First-principles data

r2SCAN+rVV10 predicts that a surface Si atom (bonded to 2 Co, and to 2 Cl and Ta of the adsorbate; 0.9 Å above the adsorbate-free surface's top heavy atom) beside reacted TaCl5 (split into Cl3Ta (on Co and Si), Cl (on Si) and Cl (on Co and Si)) on bare CoSi2(111), ending in a Si-Co-Si trilayer (coverage 0.91 per nm²) (remark: other products may be lower) has a minimum Si–Co bond length of 2.24 Å, a d_max(Si–Co) of 2.35 Å, a distance from Si to the nearest Cl atom of the adsorbate of 2.08 Å, a longest Si–Cl(ads) bond length of 2.35 Å and a surface–adsorbate Si–Ta bond length of 2.89 Å.